Calculated properties

H diffusion along the coincidence interface of Mo(110) with bcc Ta(110), heterointerface cell of 9:8 surface cells at 19.5°, Ta lattice strained to fit by 1.1% and 1.1%
functional: RPBE
remark: the same calculation in r2SCAN missed its lab check; an idealized interface; an atom of the conductor has entered the other material
energy of substitutional H relative to the lowest-energy H configuration there: 1.02 eV